At the LDA on r²SCAN+rVV10 geometries level, a free-standing (-111) film of 6 cation layers cut from monoclinic (P21/c) ZrO2 (with 2 H2O taken up on each face, doped with 1 Si for Zr per 44 Å² cell, dopants in the outermost cation layer) (remark: the same calculation in r2SCAN+rVV10 missed its lab check; includes a lasting rearrangement of the host) shows a ΔE<sub>seg</sub> of Si from the film centre (favourable if < 0) of -1.647 eV per Si.
According to LDA on r²SCAN+rVV10 geometries, a vacuum-separated Hf<sub>0.5</sub>Zr<sub>0.5</sub>O<sub>2</sub> (001) slab containing 6 cation planes and constructed from the antipolar orthorhombic structure (space group Pbca) (indexed on a 10.0 × 5.2 × 5.1 Å cell, Hf and Zr in alternate planes, bare, doped with 1 Si for Hf per 53 Å² cell, dopants in the outermost cation layer) (remark: the same calculation in r2SCAN+rVV10 missed its lab check) has a ΔE<sub>seg</sub> of Si from the film centre (favourable if < 0) of -2.239 eV per Si.